According to DFT (PBE), a substitutional Zn impurity at the Al site (Zn_Al) (next to 3 As and 1 P) in ordered AlP₀.₅As₀.₅ (R3m, #160) (1 in 16) (remark: doubtful: the moment doesn't fit the electron count, so bands are partly filled on this k-mesh) has a computed widest gap near the Fermi level of 1.086 eV and a computed gap between filled and empty levels of 0.000 eV.
Experimentally, Pd (Fm-3m) has a = 3.888 Å (fcc) and a density of 12.023 g/cm³ (296 K, annealed). At the DFT (PBEsol) level, Pd (palladium) shows a lattice constant a of 3.877 Å, a density of 12.13 g/cm³, a mean distance to the nearest neighbour of 2.741 Å and a shortest distance between two atoms of 2.741 Å.